DFT results

Q: What does HSE06 hybrid DFT give for F on O's site next to La on Zr's site in monoclinic ZrO2 in P21/c (charge +1, spin 1/2, on the O site with 3 Zr at a mean 2.09 Å, about C1 symmetry, nucleus: Zr with 7 O at 2.02 to 2.37 Å, 2.12 Å from the atom with the most spin) (remark: a lower, rearranged state exists; the isotropic part is numerically unsure by about 3 MHz; the isotropic part lacks core polarization)?
A: The smallest-magnitude principal value of the ⁹¹Zr hyperfine tensor is 14.0 MHz, the A(⁹¹Zr) principal value (middle in magnitude) is 16.8 MHz and the largest-magnitude principal value of the ⁹¹Zr hyperfine tensor is 18.4 MHz.